Simulation summary

formula, space group, functional, remark, volume [Å³/atom]
CuIn4 intermetallic, P4/nbm, r2SCAN, doubtful, 24
F3 Ge1 K1, P21/m, PBEsol, -, 18
As1 Ga1 In1 N1, P3m1, PBEsol, -, 19
lead aluminum bismuth oxide Pb2AlBiO6, Fm-3m, SG4, -, 13